Mo(110), with half a layer of O in threefold hollows (2×1), N atom (in C6H18N3Ti; bonded to 2 C and Ti; one of 2 alike) of the adsorbed product of the step Ti(NMe2)4 → Ti(NMe2)3* + NMe2*, coverage 0.89 per nm²
functional: r2SCAN+rVV10
remark: the product may have lower forms
nitrogen–carbon bond length: 1.45 Å
nitrogen–titanium bond length: 1.92 Å
Δz above the uppermost heavy atom of the adsorbate-free surface: 2.9 Å

polar orthorhombic (Pca21) ZrO2 with Ni on 9.38% of the cation sites and compensating vacancies on 4.69% of the O sites, stress-free, one quasi-random Zr29Ni3O61 cell, uniform polarization reversal with oxygen crossing the cation planes, through Pbcm
functional: r2SCAN+rVV10
mean anion shift relative to the cation sublattice: 0.805 Å
effective charge of an anion over its travel: -1.98 e

elementary step cyclo[C(CH₂)CCHCHCH]* + O* -> cyclo[C(CH)CCHCHCH]* + OH* on the Pt(111) surface
functional: rev-vdW-DF2
remark: not checked against measurements
reaction energy E_rxn, non-interacting separate adsorbates: 0.34 eV

cyclo[C(CH₂CH₃)(O)CHCHCHCH]_ad → CH₃CH₂C(O)CHCHCHCH_ad on the (0001) surface of Co
functional: harmonic transition-state theory on r2SCAN+rVV10//rev-vdW-DF2
remark: the same calculation in rev-vdW-DF2 missed its lab check on barriers
base-10 logarithm of the forward reaction rate constant in s⁻¹ at 200 °C: 6.4
base-10 logarithm of the forward reaction rate constant in s⁻¹ at 300 °C: 7.5
base-10 logarithm of the forward reaction rate constant in s⁻¹ at 400 °C: 8.3
log10(k_rev/s⁻¹) at 300 °C: 9.1

adlayer of NiCp on Ni-terminated δ-Ni2Si(100) (axes b < a < c), in-plane cell area 1.57 nm²
functional: r2SCAN+rVV10//rev-vdW-DF2
remark: not checked against measurements
mean formation energy per adsorbate at 0.6 per nm², against Ni(s), CH₄(g) and H₂(g): 4.81 eV
mean formation energy per adsorbate at 1.3 per nm², against Ni(s), CH₄(g) and H₂(g): 4.80 eV
mean formation energy per adsorbate at 2.5 per nm², against Ni(s), CH₄(g) and H₂(g): 5.15 eV
mean formation energy per adsorbate at 3.2 per nm², against Ni(s), CH₄(g) and H₂(g): 5.27 eV
mean formation energy per adsorbate at 3.8 per nm², against Ni(s), CH₄(g) and H₂(g): 5.68 eV
mean formation energy per adsorbate at 4.5 per nm², against Ni(s), CH₄(g) and H₂(g): 5.95 eV

bare (0001) surface of α-Al₂O₃, Si atom (in I3Si; bonded to 3 I, and to O of the surface) of reacted SiI4 (split into I3Si (on Al and O) and I (on Al)), coverage = 0.73/nm2
functional: r2SCAN ΔSCF on r2SCAN+rVV10 geometries
remark: its lab check passed, but had no case like this; other products may be lower
Si 2p3/2 core-electron binding energy (CEBE) from the adsorbate-free substrate's vacuum level on a scale anchored to one measured line: 107.84 eV

vapor-phase ligand metathesis of ReCl₅ with Si₂H₆ giving ReHCl₄ and SiH₃SiH₂Cl
functional: PW6B95-D3(BJ)//ωB97X-D3(BJ)
remark: not checked against measurements; strong spin-orbit coupling is left out
molar reaction enthalpy Δ_rH at T = 298 K: -20.2 kJ/mol

Σ3 (111) symmetric tilt grain boundary about the [1-10] axis in CsCl-type RuAl, with an interstitial H, solute coverage 1.62 atoms/nm²
functional: PBEsol + Landauer transport
remark: the same calculation in r2SCAN missed its lab check on pure metals' clean boundaries; may not be converged
added area-specific resistance vs. the undoped boundary: 0.060 fΩ m²
specific resistance: 1.56 fΩ m²
average reflection probability R: 68.3 %
specific Landauer conductance (per unit area): 0.4379 ×10¹⁵ S/m²

polar orthorhombic (Pca21) Hf0.5Zr0.5O2 with Lu on 6.25% of the cation sites and Ta on 6.25% of the cation sites, stress-free, one quasi-random Hf14Zr14Lu2Ta2O64 cell, uniform polarization reversal through the tetragonal structure
functional: DFT (PBEsol)
remark: the same calculation in r2SCAN+rVV10 missed its lab check; real films switch at far lower fields
intrinsic E_c from the steepest slope of the path (forward): 14.7 MV/cm
intrinsic coercive field from max. dE/dP along the path, backward switching: 13.4 MV/cm

Cd + Os system (two neutral atoms in free space), lowest electronic state found, interaction energy divided by the bare nuclear Coulomb repulsion
functional: scalar-relativistic r2SCAN
remark: not checked against measurements; lacks spin-orbit coupling, which matters here
interatomic screening function at 1.8 Å separation: 0.000306
interatomic screening function at 2 Å separation: 0.000120
interatomic screening function at 2.2 Å separation: 2.17e-05
interatomic screening function at 2.4 Å separation: -2.14e-05
interatomic screening function at 2.6 Å separation: -3.43e-05

amorphous InGaZnO₄ (a-InGaZnO₄), O atom (bonded to 2 In and 1 Zn; 3.61 Å from the defect) at interstitial H (charge +1; as a hydroxyl; nearest metals Ga at 2.3 Å, Zn at 2.6 Å, In at 2.8 Å, In at 2.9 Å and In at 3.0 Å)
functional: r2SCAN meta-GGA
remark: such values missed their lab check; a learned potential made the glass; includes a lasting rearrangement of the glass
¹⁷O quadrupole coupling C_Q (eQV_zz/h): 4.03 MHz
η (EFG): 0.55

beta-Si₃N₄, magnesium on the silicon site (Mg(Si))
functional: HSE06 hybrid DFT
luminescence band width at 300 K for capture of an electron by the defect with charge -1: 0.70 eV

SiI₂N(CH₃)₂ on Si-terminated h-MoSi₂(10-11)
functional: rev-vdW-DF2
shortest interfacial N–Si bond, adsorbate N to surface Si: 2.04 Å
shortest interfacial Si–Mo bond, adsorbate Si to surface Mo: 2.48 Å
d_min(Si_ads-Si_surf): 2.73 Å
shortest interfacial I–Si bond, adsorbate I to surface Si: 3.06 Å
d(C–N) in the adsorbate: 1.49 Å
d(N–Si) in the adsorbate: 1.95 Å

cubic CoSi₂ (space group Fm-3m, no. 225), fluorite lattice, stretched by the same strain in all directions in the (100) plane, thickness free to change
functional: r2SCAN meta-GGA
average in-plane true stress at 0.8% biaxial strain: 1.84 GPa
average in-plane true stress at 2% biaxial strain: 4.69 GPa
average in-plane true stress at 4% biaxial strain: 9.43 GPa
average in-plane true stress at 6% biaxial strain: 13.9 GPa
average in-plane true stress at 8% biaxial strain: 18.0 GPa
average in-plane true stress at 10% biaxial strain: 21.6 GPa

tetragonal (P42/nmc) HfO2 with Lu on 6.25% of the cation sites and Ta on 6.25% of the cation sites, stress-free, one quasi-random Hf28Lu2Ta2O64 cell
functional: r2SCAN+rVV10
remark: the tetragonal cell is distorted, and is tetragonal only on average
mean Born effective charge on Lu atoms: 3.95 e
mean Born effective charge on Hf atoms: 5.27 e
mean Born effective charge on Ta atoms: 6.13 e
mean Born effective charge on O atoms: -2.62 e

alpha-quartz SiO₂, platinum on the silicon site (Pt(Si)), total magnetic moment 1 μB for q = -3 and 0 μB for q = -4
functional: r2SCAN meta-GGA
remark: one charge is never the lowest (negative U); an unsure charge correction; such barriers missed their lab check, and real ones can be far lower
E_b,n (classical, CC diagram, q = -3 before capture): 0.20 eV
Marcus activation energy for electron capture by the defect in charge state -3: 0.19 eV

non-crystalline Si₄O₅N₂, one He atom, at the bottleneck of one simulation cell, within a ring of 6 Si, 3 N and 3 O, centered 2.04 Å from the nearest atom of the unperturbed glass, shortest contact He···O 2.27 Å
functional: r2SCAN+rVV10
remark: not checked against measurements; a learned potential made the glass
E_a for permeation (highest transition state on the easiest route through the glass vs. the free gas): 0.33 eV
bottleneck energy of the easiest diffusion path through the glass, relative to the most stable site: 0.37 eV
zero-point energy correction to the permeation barrier: 0.05 eV

monoclinic ordered Hf₀.₅Zr₀.₅O₂ (space group Pc, no. 7), vacancy on the oxygen sublattice (V(O)), on the O sublattice with 2 Hf and 2 Zr neighbours, average bond length 2.19 Å, total magnetization 0 μB for q = 0 and 1 μB for q = -1, in a metastable structure at q = 0
functional: DD-r2SCAN
(0/-1) level relative to the valence band maximum: 5.47 eV
(0/-1) level's depth below the conduction band minimum: 0.86 eV

Ce-doped antipolar orthorhombic Pbca HfO₂ with 6.25% of the cation sites occupied by Ce, epitaxial constraint: polar phase (111), biaxial strain +3%, orientation of lowest energy for this phase, 1 SQS, Hf₃₀Ce₂O₆₄
functional: r2SCAN+rVV10
mean q_B(Ce): 2.42 e
mean q_B(Hf): 2.73 e
mean q_B(O): -1.36 e

the gas-phase protolysis SiH3N(CH3)2 + CH3OH → SiH3OCH3 + HN(CH3)2
functional: transition-state theory with Eckart tunneling on ωB97M-V//ωB97X-D3(BJ)
remark: this method missed its lab check on rates
log10 of the fraction of collisions leading to reaction at 100 °C (high-pressure limit): -12.8
log10 of the fraction of collisions leading to reaction at 200 °C (high-pressure limit): -11.4
log10 of the fraction of collisions leading to reaction at 300 °C (high-pressure limit): -10.4
log10 of the fraction of collisions leading to reaction at 400 °C (high-pressure limit): -9.7

orthorhombic CaGa (space group Cmcm, no. 63), after r2SCAN structural relaxation, unit cell with a < c < b
functional: r2SCAN + spin-orbit coupling
remark: the lattice has imaginary phonons at 295 K in one or more functionals
Sharvin conductance per unit area through the (111) plane: 0.478 ×10¹⁵ S/m²

Ru(0001) (clean surface), benzenethiol adsorbed, 1.01 nm² slab cell, gas phase at 10 Pa
functional: transition-state theory on rev-vdW-DF2//r2SCAN+rVV10
remark: this method missed its lab check on desorption
log10 of the equilibrium fractional coverage by the intact molecule at 250 °C, ignoring reactions: 0.0

the reaction MoOCl4* → MoOCl3* + Cl* on Mo/N-terminated β-Mo2N(001)
functional: r2SCAN+rVV10//rev-vdW-DF2
remark: this method puts whole depositions too far uphill
reaction energy E_rxn, non-interacting separate adsorbates: -1.00 eV

gas-phase dissociative electron attachment e⁻ + SnH3Me → SnH2Me⁻ + H
functional: r2SCAN-D4//ωB97X-D3(BJ)
remark: not checked against measurements
thermodynamic threshold (T = 0 K): 1.44 eV